Calculated properties

| formula | space group | case | functional | remark | result |
|---|---|---|---|---|---|
| Ge2 Mn1 Ti1 V1 Zr1 | Pmc21 | double counting: fixed, bands: pbesol, kelvin: 600 | PBEsol+DMFT at 600 K with a fixed double counting, paramagnetic | - | DMFT gap in the paramagnetic phase 0.0 eV; DMFT mass renormalization 2.49; Sommerfeld constant per formula unit calculated within DMFT 32.3 mJ/(mol K²); long-time μ_loc (DMFT) 1.65 Bohr magnetons; instantaneous local moment (DFT+DMFT) 2.57 Bohr magnetons |
| Al5 Fe6 Nb1 | P2/m | - | DFT (r2SCAN) | - | ΔHf -0.2 eV/atom |
| Ca2 Ni7 | R-3m | - | DFT (r2SCAN) | - | V/N 14 Å^3/atom |
| Be2Bi3 | P-3m1 | no spin | r2SCAN+rVV10 | - | ΔHf 0.2 eV/atom |
| Ca1 Cd1 Se2 | Pmn21 | - | DFT (r2SCAN) | - | V/N 28 Å^3/atom |
| ordered Ba0.5Sr0.5In2 | P-6m2 | - | DFT (r2SCAN) | - | computed energy band gap 0.0 eV |
| F5 Ga1 Ni1 | C2/c | - | r2SCAN+U | - | mass per unit volume 4.55 g/cc; formation energy ΔEcp relative to the most competing phases 79 meV atom⁻¹ |
| CuAl2SiTe6 | P21 | - | r2SCAN+rVV10 | - | V/N 32 Å^3/atom |
| Bi1 Ge1 Se4 | P3 | - | r2SCAN+rVV10 | - | net magnetization 0.0 μB/atom |
| Ba4 Bi4 Cu1 In1 | Pnma | - | r2SCAN+rVV10 | - | V/N 38 Å^3/atom |
| Al2 O5 Rh1 | P21/c | - | DFT (r2SCAN) | - | ΔHf -2.4 eV/atom |
| ordered Ge0.5Si0.5O2 | P2/c | - | DFT (r2SCAN) | - | net magnetization 0.0 μB/atom |
| Li1 N4 Si3 | Pbcn | - | DFT (r2SCAN) | - | V/N 10 Å^3/atom |
| F6 Ge1 Pd1 | Fm-3m | (111) surface | DFT (r2SCAN) | perhaps lowered by a distortion | specific surface energy 0.5 J/m² |
| Bi1 Mn1 O3 | P21/c | - | r2SCAN+U | - | V/N 12 Å^3/atom |
| spinel MgAl2Se4 | - | - | r2SCAN+rVV10 | - | bulk modulus K 72 GPa |